First-principles data

We ran PBEsol+D3(BJ) on orthorhombic Al2 As3 In2 P1 (space group No. 35) ((001)-plane biaxial strain: -3%) and found that its mean atomic volume is 23.3 Å³ per atom.

When monoclinic As5 Ga6 P1 (space group No. 5) (+2% [100] uniaxial strain) is calculated with DFT-HSE06, the mean atomic volume is 22.7 Å³ per atom.

When Ta3VC4 (space group Pm-3m) is calculated with DFT-r2SCAN, the mean atomic volume is 10.7 Å³ per atom.

When tetragonal Mo7 Ta1 (space group No. 123) is calculated with PET-MAD-S 1.6 (machine-learned potential), the mean atomic volume is 16.0 Å³ per atom.

We ran DFT-r2SCAN on cubic Fe1 In12 (space group No. 204) and found that its mean atomic volume is 24.5 Å³ per atom.

We ran MACE-MPA-0 (machine-learned potential) on YGaO3 (space group R3c) and found that its mean atomic volume is 11.8 Å³ per atom.

We ran PET-OMAD-S (machine-learned potential) on rhombohedral F6 In1 Zn1 (space group No. 148) (+2.4% [0001] uniaxial strain) and found that its mean atomic volume is 13.6 Å³ per atom.

We ran MACE-MPA-0 (machine-learned potential) on Y2PdZnO6 (space group R-3) and found that its mean atomic volume is 12.3 Å³ per atom.

We ran DFT-HSE06 on orthorhombic As1 Be1 P1 (space group No. 33) and found that its mean atomic volume is 17.8 Å³ per atom.

We ran vdW-DF-C09 on tetragonal Bi3 O2 Pb7 (space group No. 139) and found that its mean atomic volume is 28.1 Å³ per atom.

We ran DFT-PBEsol on rhombohedral Mg2 S1 Se4 Zn3 (space group No. 160) and found that its mean atomic volume is 23.2 Å³ per atom.

We ran DFT-r2SCAN on orthorhombic Cs1 Mg1 Pb1 Rb1 (space group No. 40) and found that its mean atomic volume is 46.8 Å³ per atom.